Computed values

DLPNO-CCSD(T)/CBS//B3LYP-D4 plus ωB97M-V/SMD solvation predicts that the aqueous reaction SiF(NH2)2(N(SiH3)2) + H3PO4 → SiF(NH2)2(OP(O)(OH)2) + SiH3(NHSiH3) (1 M undissociated species in pure water, implicit solvent only) (remark: checked against only a few measurements) has a Gibbs energy of reaction at 25 °C of -43.1 kJ/mol. DLPNO-CCSD(T)/CBS//B3LYP-D4 plus ωB97M-V/SMD solvation predicts that the transformation of CH3C(O)OOH plus GeH2(OH)(SiH3) into CH3COOH plus GeH2(OH)(OSiH3) under aqueous conditions (1 M undissociated species in pure water, implicit solvent only) (remark: checked against only a few measurements) has a Gibbs energy of reaction at 25 °C of -459.7 kJ/mol. r2SCAN-D4/SMD//B3LYP-D4 predicts that the aqueous reaction H3PO4 + Zn(OH)(OGa(OH)2(H2O))(H2O)2 → P(O)(OH)2(OGa(OH)2(H2O)) + Zn(OH)2(H2O)2 (1 M undissociated species in pure water, implicit solvent only) (remark: checked against only a few measurements) has a Gibbs energy of reaction at 25 °C of 33.7 kJ/mol. PBE0-D3(BJ)/SMD//B3LYP-D4 predicts that the transformation of Si(CH3)3(OSiH3) plus NH3 into Si(CH3)3(NH2) plus SiH3(OH) under aqueous conditions (1 M undissociated species in pure water, implicit solvent only) (remark: checked against only a few measurements) has a Gibbs energy of reaction at 25 °C of 57.9 kJ/mol.